Simulation summary

NaAlGe (100) surface [P4/nmm], 4.2-Å-thick slab / r2SCAN / ionisation energy 3.17 eV
KCaCO3F (11-20) surface [P-6m2], 7.7-Å-thick slab / r2SCAN+D3(BJ)-ATM / ionisation energy 5.99 eV
Ge2Bi3SbTe8 [Pm], atomically thin sheet, thickness 1 layer / rev-vdW-DF2 / ionisation energy 5.31 eV
B2NP (11-20) surface [R3m], 8.7-Å-thick slab / optB88-vdW / ionisation energy 5.08 eV
ordered Bi2Te1.5S1.5, atomically thin sheet / PBE+rVV10L / ionisation energy 5.58 eV
Zn2SSe [P3m1], (11-20) surface, 9.9 Å film / PBE / ionisation energy 5.90 eV
4H-CdI2, atomically thin sheet, 3-layer-thick film / PBE+D3(BJ) / ionisation energy 6.23 eV
rutile GeO2 [P42/mnm], (100) surface, 6.6 Å film / HSE06@PBE / ionisation energy 9.80 eV
Al2Se3 (010) surface [Cc], 10.0-Å-thick slab / SCAN / ionisation energy 6.20 eV
AlN, atomically thin sheet / r2SCAN / ionisation energy 5.56 eV
ordered Sc0.5Ga0.5N (11-20) surface [R-3m], 9.3-Å-thick slab / LDA / ionisation energy 4.38 eV
β-Ge3N4 [P63/m], (0001) surface, 6.2 Å film / r2SCAN / ionisation energy 6.44 eV
Cd3SeS2 (100) surface [Imm2], 4.2-Å-thick slab / PBEsol / ionisation energy 5.88 eV
HfPtS2Te2, sheet / HSEsol (remark: doubtful) / ionisation energy 4.89 eV
GeSi2N4 (010) surface [P2_1/m], 5.9-Å-thick slab / PBE+D3(BJ) / ionisation energy 6.17 eV
LaSO (110) surface [Cmce], 10.9-Å-thick slab / PBE+D3(BJ) / ionisation energy 3.70 eV
hexagonal La2O2S (11-20) surface [P-3m1], 6.1-Å-thick slab / optB86b-vdW / ionisation energy 4.17 eV
PbSnSe2 [R-3m], (11-20) surface, 4.3 Å film / PBE / ionisation energy 4.69 eV
GeI2, neutral I vacancy in a sheet, 36-atom cell / rSCAN / ionisation energy 4.94 eV
AlBN2 (11-20) surface [R3m], 8.6-Å-thick slab / PBE / ionisation energy 5.03 eV
AcN (10-10) surface [P6_3mc], 7.3-Å-thick slab / r2SCAN / ionisation energy 1.99 eV
CsCl-type CsBr (110) surface [Pm-3m], 6.0-Å-thick slab / HSE06@PBE / ionisation energy 6.11 eV; vs lab value: CsBr (Pm-3m): ionisation energy 7.29 eV (photoelectric threshold)
Ga2BAs3 (100) surface [Imm2], 7.6-Å-thick slab / r2SCAN / ionisation energy 5.19 eV
rhombohedral Sb2Te3 [R-3m], atomically thin sheet, 3-layer-thick film / r2SCAN / ionisation energy 4.74 eV
TiWO5 (100) surface [Pmn2_1], 9.4-Å-thick slab / WC / ionisation energy 6.56 eV
zincblende Si0.5Ge0.5 (110) surface, d_slab = 6.0 Å, hydrogen termination / WC / ionisation energy 4.72 eV
MgSn2O3 [Cmc21], sheet, 2 layers / revPBE+D3(BJ) / ionisation energy 4.68 eV
RbO (100) surface [Immm], 8.3-Å-thick slab / TPSS / ionisation energy 1.87 eV
thortveitite-type In2Ge2O7 (110) surface, 5.3-Å-thick slab / HSE06 / ionisation energy 8.66 eV
TiSnS4 (110) surface [Imma], 5.1-Å-thick slab / PBEsol / ionisation energy 6.15 eV
ordered Cd0.5Zn0.5O (11-20) surface [R3m], 5.0-Å-thick slab / PBEsol / ionisation energy 5.72 eV
InSb, thin (110)-oriented layer, thickness: approx. 9 Å / r2SCAN / ionisation energy 4.74 eV